Calculated properties

1. 4H-SiC, F_C–Va_Si, 4H polytype, charge +2, spin 3/2, on the hexagonal site of Si and the quasi-cubic site of C, about Cs symmetry: r²SCAN on HSE06 geometries (remark: a state with opposed spins is lower; not HSE06's ground state) total spin population on the C atoms 2.84 electrons, total spin population on the F atoms 0.02 electrons, total spin population on the Si atoms 0.14 electrons